Computed values

formula & symmetry & functional & heat of formation [eV/atom] \\
\hline
CsNiO2 & Fd-3m & r²SCAN+U & -1.14 \\
Mg$_2$TaN$_3$ & C2/m, #12 & B3LYP & -1.25 \\
MgWMo$_2$Se$_6$ & P$\bar{1}$, #2 & r²SCAN+rVV10 & -0.71 \\
Na$_2$Ni$_2$(SO$_4$)$_3$ & C2/c, #15 & r²SCAN+U & -1.72 \\
RePdP$_2$ & P2/m, #10 & r²SCAN+rVV10 & -0.37 \\
YCu2Si & Pmmn & DFT-r2SCAN & -0.53 \\
CsFeO2 & C2/c & r²SCAN+U & -1.65 \\
Ir$_3$Pt$_2$P$_2$ & C2/m, #12 & r²SCAN+rVV10 & -0.40 \\